DFT results

ScIrCoGe (F-43m)
functional: GGA-PBEsol
E_f: -0.58 eV atom⁻¹

InB3N4 (No. 8)
functional: PET-OMat-S (machine-learned potential)
volume: 8.8 Å^3/atom

Sc2S2Se (No. 166)
functional: HSEsol
calculated lowest direct bandgap: 3.180 eV
hole effective mass (harmonic mean over directions): 0.860 mₑ

Mo3S4Se2 (No. 8), at a pressure of 6 GPa
functional: r2SCAN+D3(BJ)
volume: 17.1 Å^3/atom